r2SCAN+rVV10 run on single Cu adatom on W(110) with Pb in a quarter of its top layer (remark: the added element's arrangement is assumed) finished: d_min(adatom–W) at the lowest-energy adsorption site = 2.56 Å, vertical adatom height in the most favourable adsorption site, referenced to the clean surface's outermost atom = 0.98 Å, atoms-in-molecules (AIM) charge at the lowest-energy site = -0.27 e, Hirshfeld spin moment (absolute value) of the adsorbed atom at its global-minimum adsorption site = 0.00 μ_B
r2SCAN+rVV10 run on a single Co adatom on one layer of pseudomorphic W on Ta(110) (remark: the added element's arrangement is assumed) finished: minimum adatom–W distance at the TS of the lowest-barrier hop = 2.38 Å, transition-state height above the clean surface's topmost atom, for the lowest-barrier hop = 1.79 Å, QTAIM (Bader) charge at the saddle point of the lowest-barrier hop = -0.20 e, absolute Hirshfeld spin moment of the adatom at the saddle point of the easiest hop = 1.92 μ_B
r2SCAN+rVV10 run on a single Rh adatom on bare WC(0001), ending in W finished: minimum adatom–W distance at the TS of the lowest-barrier hop = 2.45 Å, transition-state height above the clean surface's topmost atom, for the lowest-barrier hop = 1.90 Å, QTAIM (Bader) charge at the saddle point of the lowest-barrier hop = -0.68 e, absolute Hirshfeld spin moment of the adatom at the saddle point of the easiest hop = 0.73 μ_B
r2SCAN+rVV10 run on individual Ir ad-atom on Ir(111) whose topmost layer has one in four atoms replaced by W (remark: the program warned about an electronic state; the added element's arrangement is assumed) finished: d_min(adatom–W) at the lowest-energy adsorption site = 2.35 Å, vertical adatom height in the most favourable adsorption site, referenced to the clean surface's outermost atom = 1.82 Å, atoms-in-molecules (AIM) charge at the lowest-energy site = -0.32 e, Hirshfeld spin moment (absolute value) of the adsorbed atom at its global-minimum adsorption site = 0.00 μ_B
r2SCAN+rVV10 run on Cu on Mo(110)-supported pseudomorphic bilayer W (one adatom) (remark: the added element's arrangement is assumed) finished: d_min(adatom–W) at the lowest-energy adsorption site = 2.50 Å, vertical adatom height in the most favourable adsorption site, referenced to the clean surface's outermost atom = 1.90 Å, atoms-in-molecules (AIM) charge at the lowest-energy site = -0.22 e, Hirshfeld spin moment (absolute value) of the adsorbed atom at its global-minimum adsorption site = 0.00 μ_B
rev-vdW-DF2 run on isolated W adatom on the clean (001) surface of tetragonal β-Mo₂N-type W₂N (remark: the surface is metastable, as it has a lower form) finished: minimum adatom–W distance at the TS of the lowest-barrier hop = 2.37 Å, transition-state height above the clean surface's topmost atom, for the lowest-barrier hop = 1.57 Å, QTAIM (Bader) charge at the saddle point of the lowest-barrier hop = 0.06 e, absolute Hirshfeld spin moment of the adatom at the saddle point of the easiest hop = 0.00 μ_B